BaGa7Zn5 in Imm2, #44 / DFT-r2SCAN / reflectance (450 nm): 81 % / reflectance (550 nm): 80 % / reflectance (633 nm): 81 % / reflectance (650 nm): 81 %
AuBaIn2Si in I4mm, #107 / DFT-r2SCAN / reflectance (450 nm): 57 % / reflectance (550 nm): 59 % / reflectance (633 nm): 55 % / reflectance (650 nm): 54 %
AlBi2Sc6 in P-62m, #189 / DFT-r2SCAN / reflectance (450 nm): 40 % / reflectance (550 nm): 40 % / reflectance (633 nm): 49 % / reflectance (650 nm): 50 %
AuMg3Zn2 in P4/mmm, #123 / DFT-r2SCAN / reflectance (450 nm): 84 % / reflectance (550 nm): 86 % / reflectance (633 nm): 88 % / reflectance (650 nm): 88 %